NbWCN (Pm), -1.5% biaxial strain in the (001) plane
functional: PBEsol
V/N: 12.4 Å³ per atom

Cr1 Fe5 Pt1 (R3m, rhombohedral)
functional: SevenNet-l3i5 (machine-learned potential)
c$_{44}$: 53.21 GPa
Poisson's ratio from the Hill-averaged bulk and shear moduli: 0.389
polycrystalline P-wave velocity: 5.611 km s⁻¹
transverse elastic wave velocity in the polycrystal: 2.395 km s⁻¹
Debye temperature from elastic wave velocities: 350.0 K

Al2 Ir4 Mg1 Zn1 (I4/mmm, tetragonal)
functional: PBEsol
ΔH$_f$: -0.61 eV/atom

Nb10 Si7 (P-31m, trigonal)
functional: PET-OMat-S (machine-learned potential)
remark: without LO-TO splitting
top zone-centre optical mode: 419 cm-1

Mn6 Pd1 Ru1 (Pm-3, cubic), lattice parameters set to V$_6$RuPd values
functional: r2SCAN
remark: doubtful
total magnetic moment per atom: 2.64 μB/atom

BaLi2Pd (Cmcm)
functional: PET-OMat-S (machine-learned potential)
remark: without LO-TO splitting
top zone-centre optical mode: 373 cm-1

Al8 As3 Sb5 (R3m, rhombohedral)
functional: MACE-MPA-0 (machine-learned potential)
c$_{44}$: 23.50 GPa
Poisson's ratio from the Hill-averaged bulk and shear moduli: 0.304
Vickers hardness predicted by an empirical model: 3.954 GPa
polycrystalline P-wave velocity: 4.829 km s⁻¹
transverse elastic wave velocity in the polycrystal: 2.561 km s⁻¹
Debye temperature from elastic wave velocities: 283.1 K

Ag1 C1 N1 Se1 (Pnnm, orthorhombic), -1.2% (010) biaxial strain
functional: r2SCAN
longest N bond length in the first coordination shell: 1.169 angstrom
strain component in the direction normal to (010): 0.804 %